Simulation summary

formula; symmetry; system; method; result
InMg₃Ni₂Rh₂; Fmmm; (100)-plane biaxial strain: +3%; PET-MAD-S 1.6 (machine-learned potential); mean atomic volume 15.0 Å3/atom
Be₂CaP₂; P3̄m1; using the SrBe₂P₂ cell parameters; HSEsol; calculated Eg^dir 1.895 eV